When inverse perovskite Ti₃InN is calculated with PBEsol+DMFT, the largest screened d-shell local moment in the paramagnetic phase is 0.267 Bohr magnetons and the largest unscreened (instantaneous) d-shell local moment is 1.624 Bohr magnetons. When MgVSiO5 (space group Cc) is calculated with PBEsol+DMFT, the largest screened d-shell local moment in the paramagnetic phase is 1.021 Bohr magnetons and the largest unscreened (instantaneous) d-shell local moment is 1.564 Bohr magnetons.